In2Ga2Se3S (Fmm2) / r2SCAN / average volume per atom 25.5 Å3/atom
trigonal HfSe3Te3Zr2 (P3m1), neutral Zr vacancy (V_Zr) (next to 3 Se and 3 Te), 36-site supercell / rVV10 / DOS near EF (about ±0.4 eV) 0.311 states/eV per atom
Ta2NbWSe8 (Pmm2), P substituting for Se (next to 1 Ta and 2 W), 1 in 16 / HSE06 (remark: doubtful: it includes the strain energy of another functional's geometry) / substitution energy 1.33 eV
(100) orthorhombic Au3KSn3 surface (Pmmn), 11.6 Å thick film / HSE12s / DOS near EF (about ±0.2 eV) 0.325 states/eV per atom
monoclinic Al6AsNSb4 (C2), Bi substitutional on Sb (Bi_Sb) (site 1 of 4), on 1 of 16 sublattice sites / TM (remark: doubtful: it includes the strain energy of another functional's geometry) / substitution energy 0.69 eV
orthorhombic Mg2TiO4 (magnesium orthotitanate) (Pbam), Bi substitutional on Ti (Bi_Ti), on 1 of 4 sublattice sites / PBEsol (remark: doubtful) / calculated largest energy gap near the Fermi level 1.046 eV
2H-WTe2 (P63/mmc), sheet, 2 layers / rev-vdW-DF2 / calculated direct gap Eg,dir 1.066 eV
(100) tetragonal AsSSc surface (P4/nmm), 10.9 Å thick film / r2SCAN / surface energy γ 0.68 J m-2